DFT results

Calculations on GaAuScLu (F-43m, no. 216) with PET-OMat-S (machine-learned potential) yield a G_Hill of 27.99 GPa, a Young's modulus (Voigt–Reuss–Hill average) of 75.59 GPa, a stiffness matrix element C11 of 109.1 GPa, a stiffness matrix element C12 of 71.79 GPa, a stiffness matrix element C44 of 36.72 GPa and an isotropic Poisson ratio (VRH) of 0.350. Calculations on ReCr₃ (P4/mmm, no. 123) with rSCAN (remark: doubtful: the reference from which the result counts may be unsound) yield a formation energy per atom of 0.21 eV per atom. Calculations on a sheet of SnSSe with DFT (PBE) (remark: doubtful) yield an ionisation energy of 5.96 eV. With PET-OMAD-S (machine-learned potential), we obtain for GeSi₂N₄ (Pm, no. 6) (-2.4% (100) biaxial strain) a volume per atom of 10.8 Å³/atom. Calculations on Co3S4 (Fd-3m) with r2SCAN meta-GGA yield a min. optical phonon freq. at Γ (imag. as negative) of 152.6 cm-1. Calculations on ilmenite cadmium metastannate (R-3, no. 148) (uniaxial strain ε = +2.4% along [0001]) with PET-OMAD-S+D3(BJ) (machine-learned potential) yield a total energy per atom referenced to zero strain of 2.573 meV per atom and a uniaxial stress σ (positive in tension) of 2.737 GPa. Calculations on AgLiCl₂ (R-3m, no. 166) (uniaxial strain ε = -3% along [0001]) with DFT (PBEsol) yield a volume per atom of 18.4 Å³/atom. Calculations on Ni₆YCeB₄ (P6/mmm, no. 191) with DFT (PBEsol) yield a volume per atom of 11.0 Å³/atom.